Computed values

crystal & symmetry & case & method & remark & result \\
\hline
the reaction Hdmap* → dmap* + H* on Al-terminated NiAl(100) & - & Hdmap: 1-dimethylamino-2-propanol, dmap: 1-dimethylamino-2-propoxide & harmonic transition-state theory on r2SCAN+rVV10//rev-vdW-DF2 & the same calculation in rev-vdW-DF2 missed its lab check on barriers & log10 kf(200 °C) in s⁻¹ 12.5; log10 kf(300 °C) in s⁻¹ 12.6; log10 kf(400 °C) in s⁻¹ 12.6; log10 of the reverse reaction rate per site in s⁻¹ at unit coverages and 300 °C -2.8; log10 of the probability of reaction per surface impingement from the gas at 300 °C 0.0 \\
3C-GaP & - & point defect Zr_Ga, μ_tot(q = +1) = 0 μB, μ_tot(q = 0) = 1 μB & HSE06 hybrid DFT & such barriers missed their lab check, and real ones can be far lower & Marcus barrier height for electron trapping at the defect with charge +1 1.76 eV \\
TaSi2 & P6222 & diffusion of interstitial vanadium & optB86b-vdW on r2SCAN geometries & not checked against measurements & barrier to long-range 3D migration 1.51 eV; highest saddle-point energy along the V diffusion path relative to bulk V 4.97 eV \\
BP (space group F-43m) doped with Se to 2.7×10²¹ cm⁻³ (6.25% substitution of P) & - & neutral dopants arranged periodically, fixed undoped r2SCAN cell, without spin-orbit interaction & LAK on r2SCAN geometries & the same calculation in HSE06 missed its lab check & calculated host band gap change from the same number of free electrons alone (jellium countercharge, no dopant atoms) -0.022 eV; electron effective mass from the plasma frequency (undoped host in jellium, same n) 0.451 m_0; unscreened plasma frequency of the undoped host with the same number of electrons in a jellium background 2.86 eV \\
Si-O bond breaking by H2O in the water-solvated SiF3-OSi(OH)3 cluster model of SiO2 & - & in neat water with 2 additional explicit waters, associative route & r2SCAN-D4/SMD//B3LYP-D4 & this method missed its lab check & largest free energy barrier at 25 °C measured from the reactants or any preceding minimum 28.9 kJ mol⁻¹; log10 k (Eyring, per bond, k in s⁻¹, 25 °C, pure water) 7.7 \\
hydroxyl-terminated wurtzite ZnO(0001) with bridging OH at a surface density of 5.6 nm⁻² & - & S atom (bonded to 2 H, and to Zn of the surface) of intact adsorbed H2S, areal coverage of 0.92 per square nanometer & HSE06 ΔSCF on r2SCAN+rVV10 geometries & not checked against measurements; the slab has an unscreened polarization field; at best metastable, as a reacted form is lower; a bond of the surface opens & S 2p3/2 chemical shift referenced to the sulfur atom bonded to 2 H in the free H2S molecule -2.24 eV \\
GaAs(110) with coadsorbed OH and H, one on each first-layer Ga and As atom, respectively & - & Ti atom (in Cl3Ti; bonded to 3 Cl, and to O of the surface) of the adsorbed product of the step O-H* + TiCl4 → O-TiCl3* + HCl, areal coverage of 0.74 per square nanometer & PBEsol ΔSCF on r2SCAN+rVV10 geometries & its lab check passed, but had no case like this; the surface is metastable, as it has a lower form; its calibration, in a metal, may not carry over; the product may have lower forms; less sure, as electrons probably drifted into a level that the hole pulls down; less sure for a transition metal in a compound & binding energy Eb of the titanium 2p3/2 level with respect to the vacuum level of the surface without adsorbates (calibrated to one measured line) 461.74 eV \\
α-cristobalite SiO2(101) with 4.9 single silanols per nm² & - & reaction O-AlMe2* + MeNH2 → O-AlMe(NHMe)* + CH4 (co-reactant's ligand exchange; following O-H* + AlMe3 → O-AlMe2* + CH4; the grafted Al is bonded to one O and one OH of the surface), 1.63 nm² cell & RPBE//r2SCAN+rVV10 & not checked against measurements & overall reaction energy at the most favourable site found (isolated reactants → isolated products) -1.01 eV; net energy change for adsorption plus surface reaction, starting from separated reactants and excluding product desorption -0.21 eV \\